DFT results

crystal & space group & functional & heat of formation [eV atom⁻¹] \\
\hline
HfAcLiO4 & P4/nmm & r2SCAN & -3.40 \\
Na3Pu2F12 & P1 & r2SCAN & -3.42 \\
LiIrB & Pnma & r2SCAN & -0.42 \\
Cr2AgSe3Br & Ima2 & r2SCAN & -0.73 \\